Simulation summary

| formula | symmetry | system | method | result |
|---|---|---|---|---|
| Co3Ni5Sn4 | P3m1, no. 156 | - | DFT-PBEsol | density of states within about 0.4 eV of the Fermi energy 0.912 states/eV per atom; near-E_F spin polarization -14.93 %; largest single-site spin moment (m_max) 0.611 μB |
| Pt2Si3 | P63/mmc, no. 194 | at 8 gigapascals | DFT-r2SCAN | atomic volume 15 Å3/atom |